First-principles data

With ωB97M-V//r²SCAN+rVV10, we obtain for the reaction O-Hf(NEt2)3* + H2O → O-Hf(NEt2)2(OH)* + HNEt2 (co-reactant's ligand exchange; following O-H* + Hf(NEt2)4 → O-Hf(NEt2)3* + HNEt2; the grafted Hf is bonded to one O and one OH of the surface) on hydroxylated α-cristobalite SiO2(101) with 4.9 single silanols per nm² (1.63 nm² cell) (remark: not checked against measurements) an adsorption energy before reaction (negative if bound) of -0.74 eV, a reaction energy (from the separated reactants to the separated products) of -0.05 eV, a reaction energy (from the separated reactants to the separated products, at the best site found) of -0.52 eV, a reaction energy (from the separated reactants to the adsorbed products, before desorption) of -0.85 eV and a desorption energy of the gaseous product of 0.80 eV.
Calculations on the reaction C2H2(g) → C2H2* (addition to dangling bonds; one C atom bonds to each site) at the two atoms of the upper terrace's last dimer (bare Si and bare Si) on otherwise H-saturated Si(001)(2×1) containing rebonded SB steps (4.73 nm² cell) with r²SCAN+rVV10 (remark: not checked against measurements; one of the step's bonds has already formed) yield an adsorption energy before reaction (negative if bound) of -0.82 eV.
Calculations on the etch step (*Ge)SiF3 + HF(g) → *GeH + SiF4(g) (HF breaking the last Si-Ge back bond; once the site has reacted with 2 F2) on 2×1-reconstructed Si0.5Ge0.5(100) surface, one F per dimer atom (at a site where one Si atom starts bonded to F at 1.56, F at 1.59, F at 1.59, Ge at 2.36 Å, 1.22 nm² cell) with rev-vdW-DF2//r²SCAN+rVV10 (remark: not checked against measurements; one random arrangement of the alloy) yield an adsorption energy before reaction (negative if bound) of -0.40 eV.
With HSE06-D3(BJ)//r²SCAN+rVV10 with a ωB97M-V cluster correction, we obtain for the etch step (*Ge)3GeH + HCl(g) → (*Ge)3GeCl + H2(g) (HCl replacing H) on Ge(111), with one H on each top Ge atom (1.25 nm² cell) (remark: not checked against measurements) an adsorption energy before reaction (negative if bound) of -0.13 eV, a reaction energy (from the separated reactants to the separated products) of -0.69 eV, a reaction energy (from the separated reactants to the adsorbed products, before desorption) of -0.74 eV and a desorption energy of the gaseous product of 0.05 eV.